## (CH₃)₃CNH₂* on PF₃-precovered Rh(111), 3.0 PF₃ nm⁻², supercell area of 1.01 nm²
rev-vdW-DF2 results
net Bader charge on the adsorbate: 0.24 e
work function change on adsorption: -0.89 eV
highest harmonic wavenumber of the adsorbate: 3335 cm-1

## bare α-Al2O3(0001), band of the Al-O stretch of O bonded to two Al and Hf (one mode per cell) at the reacting site after the step HfCl4 → HfCl3* + Cl*, 1.4 nm² cell
r2SCAN+rVV10 results
remark: not checked against measurements; other bonds also changed, which the equation doesn't show; the product may have lower forms; less sure, as it couples to atoms that were held
infrared intensity (per cell, field normal to the surface): 60 km/mol